DFT results

DFT-r2SCAN predicts that anti-Th3P4-type La₄Bi₃ has a largest atom-resolved magnetic moment of 0.30 μB, a μ0M of 0.13 T, an abs((N_↑ − N_↓)/(N_↑ + N_↓)) at EF of 9 % and a lowest energy among non-FM spin configurations, referenced to FM of 15 meV per magnetic atom.
DFT-PBEsol predicts that Ag16BiMg7O32 (I-4) has an average volume per atom of 12 A^3/atom.